Calculated properties

Task: estimate the vdW-DF result for tetragonal Ba₈Sb₄OH₂ (No. 139).
Answer: enthalpy of formation -1.4 eV atom⁻¹

Q: What does GFN1-xTB (tight binding) give for a 2D sheet of ZrSSe (strained +2% along both in-plane axes)?
A: The electron band mass is 1.21 mₑ.